## TiNi₂Cu₂ intermetallic (Immm, no. 71)
DFT-r2SCAN results
unscreened plasma frequency: 4.21 eV
r.m.s. Fermi speed: 3.69 ×10⁵ m/s
ρλ: 11.5 ×10⁻¹⁶ Ω m²
lowest Drude plasma frequency: 3.68 eV
largest principal plasma frequency: 4.58 eV
ρ_0λ along the best axis: 11.0 ×10⁻¹⁶ Ω m²

## Fe₂Al intermetallic (I4/mmm, no. 139)
DFT-r2SCAN results
unscreened plasma frequency: 6.33 eV
r.m.s. Fermi speed: 6.92 ×10⁵ m/s
ρλ: 9.88 ×10⁻¹⁶ Ω m²
lowest Drude plasma frequency: 6.07 eV
largest principal plasma frequency: 6.81 eV
ρ_0λ along the best axis: 8.43 ×10⁻¹⁶ Ω m²

## Sc₃MgGa₂ intermetallic (P3̄m1, no. 164)
DFT-r2SCAN results
unscreened plasma frequency: 2.70 eV
r.m.s. Fermi speed: 3.09 ×10⁵ m/s
ρλ: 22.9 ×10⁻¹⁶ Ω m²
lowest Drude plasma frequency: 2.67 eV
largest principal plasma frequency: 2.75 eV
ρ_0λ along the best axis: 22.6 ×10⁻¹⁶ Ω m²

## GdPaTe4 (Imm2)
r2SCAN+rVV10 results
unscreened plasma frequency: 2.65 eV
r.m.s. Fermi speed: 6.01 ×10⁵ m/s
ρλ: 54.4 ×10⁻¹⁶ Ω m²
lowest Drude plasma frequency: 0.26 eV
largest principal plasma frequency: 4.55 eV
ρ_0λ along the best axis: 19.2 ×10⁻¹⁶ Ω m²

## La₈CoNiRh₂ intermetallic (Cmmm, no. 65)
DFT-r2SCAN results
unscreened plasma frequency: 2.62 eV
r.m.s. Fermi speed: 3.24 ×10⁵ m/s
ρλ: 24.7 ×10⁻¹⁶ Ω m²
lowest Drude plasma frequency: 2.29 eV
largest principal plasma frequency: 2.96 eV
ρ_0λ along the best axis: 20.4 ×10⁻¹⁶ Ω m²

## K₃Pu₃SnS₈ (potassium plutonium tin sulfide) (R3̄m, no. 166)
r2SCAN+rVV10 results
unscreened plasma frequency: 1.04 eV
r.m.s. Fermi speed: 1.34 ×10⁵ m/s
ρλ: 165 ×10⁻¹⁶ Ω m²
lowest Drude plasma frequency: 0.24 eV
largest principal plasma frequency: 1.26 eV
ρ_0λ along the best axis: 114 ×10⁻¹⁶ Ω m²

## Sc3Ir2Zn3 (P-62m)
DFT-r2SCAN results
unscreened plasma frequency: 4.28 eV
r.m.s. Fermi speed: 4.06 ×10⁵ m/s
ρλ: 11.9 ×10⁻¹⁶ Ω m²
lowest Drude plasma frequency: 3.91 eV
largest principal plasma frequency: 4.46 eV
ρ_0λ along the best axis: 11.4 ×10⁻¹⁶ Ω m²

## Hf5AgSn3 (P63/mcm)
DFT-r2SCAN results
unscreened plasma frequency: 2.80 eV
r.m.s. Fermi speed: 3.22 ×10⁵ m/s
ρλ: 22.1 ×10⁻¹⁶ Ω m²
lowest Drude plasma frequency: 1.70 eV
largest principal plasma frequency: 4.20 eV
ρ_0λ along the best axis: 10.8 ×10⁻¹⁶ Ω m²

## TiNbMoRh intermetallic (P4mm, no. 99)
DFT-r2SCAN results
unscreened plasma frequency: 3.16 eV
r.m.s. Fermi speed: 3.92 ×10⁵ m/s
ρλ: 21.0 ×10⁻¹⁶ Ω m²
lowest Drude plasma frequency: 2.36 eV
largest principal plasma frequency: 3.49 eV
ρ_0λ along the best axis: 17.4 ×10⁻¹⁶ Ω m²

## Ti2TaCo3 (Imma)
DFT-r2SCAN results
unscreened plasma frequency: 3.51 eV
r.m.s. Fermi speed: 3.29 ×10⁵ m/s
ρλ: 14.7 ×10⁻¹⁶ Ω m²
lowest Drude plasma frequency: 3.47 eV
largest principal plasma frequency: 3.59 eV
ρ_0λ along the best axis: 14.2 ×10⁻¹⁶ Ω m²

## NbNi₈RhAl₂ intermetallic (P4/mmm, no. 123)
DFT-r2SCAN results
unscreened plasma frequency: 2.61 eV
r.m.s. Fermi speed: 2.12 ×10⁵ m/s
ρλ: 19.0 ×10⁻¹⁶ Ω m²
lowest Drude plasma frequency: 2.48 eV
largest principal plasma frequency: 2.67 eV
ρ_0λ along the best axis: 18.6 ×10⁻¹⁶ Ω m²

## La₃YNi₈ intermetallic (R3m, no. 160)
DFT-r2SCAN results
unscreened plasma frequency: 3.03 eV
r.m.s. Fermi speed: 3.50 ×10⁵ m/s
ρλ: 19.5 ×10⁻¹⁶ Ω m²
lowest Drude plasma frequency: 2.89 eV
largest principal plasma frequency: 3.09 eV
ρ_0λ along the best axis: 18.8 ×10⁻¹⁶ Ω m²